DFT results

Task: estimate the SevenNet-l3i5 (machine-learned potential) result for nickel-site copper in D019 Ni3In (1 out of 18).
Answer: substitution energy 0.06 eV

Task: estimate the MACE-MPA-0 (machine-learned potential) result for germanium-site arsenic in thortveitite-type scandium digermanate (1 out of 8).
Answer: substitution energy 1.62 eV

Q: What does SOGGA11 give for gallium-site tantalum in GaAs (gallium monoarsenide) (1 out of 16) (remark: doubtful: it includes the strain energy of another functional's geometry)?
A: The substitution energy is 1.91 eV.

Q: What does GGA-PBEsol give for arsenic-site platinum in orthorhombic Cu3AsS4 (1 out of 4)?
A: The substitution energy is 0.43 eV.

Q: What does SOGGA11 give for nickel-site aluminum in Ni3Si (trinickel silicide) in P63/mmc, no. 194 (1 out of 18) (remark: doubtful: it includes the strain energy of another functional's geometry)?
A: The substitution energy is -0.63 eV.

Task: estimate the PET-MAD-S 1.6 (machine-learned potential) result for selenium-site bromine in ordered Cd0.5Hg0.5Se in I-42d, no. 122 (1 out of 16).
Answer: substitution energy -0.51 eV

Task: estimate the AM05 result for hafnium-site molybdenum in MgHfBi in I4/mmm, no. 139 (1 out of 10) (remark: doubtful: it includes the strain energy of another functional's geometry).
Answer: substitution energy 1.31 eV

Q: What does r²SCAN give for oxygen-site bromine (4-fold site) in PbO2 (plumbic oxide) in Pnma, no. 62 (1 out of 16)?
A: The substitution energy is 2.07 eV.